1. CuAmOSe [P4/nmm]: r2SCAN Cu 3d contribution to N(EF) in states per eV per Cu atom 0.25, Am 6d contribution to N(EF) in states per eV per Am atom 0.053, Am 5f contribution to N(EF) in states per eV per Am atom 0.97, O 2p contribution to N(EF) in states per eV per O atom 0.13, Se 4p contribution to N(EF) in states per eV per Se atom 0.38
2. Sc2HfZr3N6 [C2/m]: r2SCAN elastic shear modulus 176 GPa, modulus of elasticity 427 GPa, Poisson's ratio ν 0.21, ρ_calc 7.39 g/cm³, bulk modulus −V(∂P/∂V) 250 GPa, AU 0.07